Computed values

With r²SCAN+rVV10, we obtain for the band of the symmetric C-H stretch of CH2 bonded to two C (mixed with the C-H stretch of CH bonded to two C and Ir; the higher in wavenumber of 2 such; 2 modes per cell) at the reacting site after the step O-H* + Ir(EtCp)(cod) → O-Ir(cod)* + EtCpH (cod = 1,5-cyclooctadiene) on α-cristobalite SiO2(101) with 4.9 single silanols per nm² (1.6 nm² cell) (remark: such values missed their lab check in r2SCAN+rVV10; the product may have lower forms) an ω_harm (lowest mode of the band) of 3027 cm⁻¹, a max. harmonic freq. in the band of 3033 cm⁻¹, an ω_harm for an E-field along the surface normal of 3032 cm⁻¹ and an ω_harm (E ∥ surface) of 3027 cm⁻¹.

With r²SCAN+rVV10, we obtain for the band of the bend of OH bonded to two Hf (mixed with the Hf-O stretch of OH bonded to two Hf; the 5th highest in wavenumber of 5 such; 5 modes per cell) at the reacting site after the step O-H* + O-HfCl3* → (O)2HfCl2* + HCl (earlier: HfCl4 binds at O-H and loses Cl as HCl) on amorphous HfO2 with 6.7 OH/nm² (cell area 1.2 nm²) (remark: such values missed their lab check in r2SCAN+rVV10; one small patch, and a learned potential made the glass; the product may have lower forms) an ω_harm (lowest mode of the band) of 526 cm⁻¹, a max. harmonic freq. in the band of 625 cm⁻¹ and an ω_harm for an E-field along the surface normal of 610 cm⁻¹.